1. V3Mo (Immm), (100) surface, 9.0 Å film: r²SCAN surface energy per unit area 3.05 J/m^2
2. Ti3MoC3N (R3m), (11-20) surface, 4.5 Å film: GGA-PBEsol surface energy per unit area 3.48 J/m^2
3. tetragonal HfPd5In4 (P4/mmm, #123), (110)-oriented surface, 4.7 Å thick film: HISS (remark: doubtful: it includes the strain energy of another functional's geometry) surface energy per unit area 1.07 J/m^2
4. In3Al2P4As (C2), (100) surface, 9.1 Å film: r²SCAN surface energy per unit area 1.51 J/m^2
5. Ta6Ru7 (R-3m), (10-11) surface, 4.4 Å film: GGA-PBEsol surface energy per unit area 2.98 J/m^2
6. tetragonal HfTiAg2 (P4mm, #99), (110)-oriented surface, 4.7 Å thick film: PET-OMAD-S (machine-learned potential) surface energy per unit area 1.60 J/m^2
7. tetragonal thorium nitride chloride (P4/nmm, #129), (101)-oriented surface, 10.5 Å thick film: HSE12+SOC (remark: doubtful: it includes the strain energy of another functional's geometry) surface energy per unit area 1.00 J/m^2
8. tetragonal CeRu2P2 (I4/mmm, #139), (100)-oriented surface, 6.0 Å thick film: SevenNet-l3i5 (machine-learned potential) (remark: doubtful: the cell's symmetry or starting geometry may have kept it from a lower structure) surface energy per unit area 1.58 J/m^2
9. Cr5NiS8 (P-1), (100) surface, 10.1 Å film: PET-OMat-S (machine-learned potential) (remark: not the ground state) surface energy per unit area 0.36 J/m^2
10. In4AlP2Sb3 (Cm), (010) surface, 4.4 Å film: GGA-PBEsol surface energy per unit area 0.44 J/m^2
11. Sc4RhPd2Au (R-3m), (10-10) surface, 6.7 Å film: PET-OMAD-S (machine-learned potential) surface energy per unit area 1.44 J/m^2
12. tetragonal cadmium(II) oxide (I4/m, #87), (100)-oriented surface, 9.0 Å thick film: GGA-PBEsol surface energy per unit area 0.43 J/m^2; vs experiment: CdO (Fm-3m): mean surface energy = 0.5 J/m² (rough surface enthalpy from heat of dissolution of powder, heat of solution calorimetry)
13. hexagonal Hf3IrAu2Al3 (P-62m, #189), (10-10)-oriented surface, 11.6 Å thick film: LDA (remark: doubtful: it includes the strain energy of another functional's geometry) surface energy per unit area 2.30 J/m^2
14. trigonal Hf3Co2NiSi3 (P3m1, #156), (11-20)-oriented surface, 3.9 Å thick film: r²SCAN surface energy per unit area 1.83 J/m^2
15. tetragonal Mg2LaZn2 (I4/mmm, #139), (100)-oriented surface, 8.6 Å thick film: HSE (remark: doubtful: it includes the strain energy of another functional's geometry) surface energy per unit area 0.94 J/m^2
16. CsCl-type CaPd (Pm-3m), (110) surface, 14.7 Å film: PET-OMat-S (machine-learned potential) surface energy per unit area 0.64 J/m^2
17. orthorhombic Sc5ZrRh6 (Cmmm, #65), (010)-oriented surface, 20.2 Å thick film: GGA-PBEsol surface energy per unit area 1.71 J/m^2
18. trigonal Ca2CdO3 (P-3m1, #164), (10-10)-oriented surface, 11.7 Å thick film: MACE-MPA-0 (machine-learned potential) surface energy per unit area 1.75 J/m^2
19. tetragonal Sr2Cu2CoO2S2 (I4/mmm, #139), (100)-oriented surface, 7.6 Å thick film: HSE12 (remark: doubtful: it includes the strain energy of another functional's geometry) surface energy per unit area 0.70 J/m^2
20. trigonal Cs3F2Cl (P-3m1, #164), (10-10)-oriented surface, 3.8 Å thick film: PBEsol+D3(BJ) (remark: doubtful: it includes the strain energy of another functional's geometry) surface energy per unit area 0.37 J/m^2
21. monoclinic LaAsP (P21/c, #14), (001)-oriented surface, 10.1 Å thick film: HSEsol+SOC (remark: doubtful: it includes the strain energy of another functional's geometry) surface energy per unit area 1.11 J/m^2
22. tetragonal BeSnSb2 (I-42d, #122), (110)-oriented surface, 19.2 Å thick film: r2SCAN+D3(BJ) (remark: doubtful: it includes the strain energy of another functional's geometry) surface energy per unit area 0.83 J/m^2
23. monoclinic In4Sn5 (C2/m, #12), (010)-oriented surface, 4.8 Å thick film: PET-MAD-S 1.6 (machine-learned potential) surface energy per unit area 0.35 J/m^2
24. orthorhombic CsRbTlBi (Imm2, #44), (010)-oriented surface, 15.7 Å thick film: r2SCAN+SOC (remark: doubtful: it includes the strain energy of another functional's geometry) surface energy per unit area 0.25 J/m^2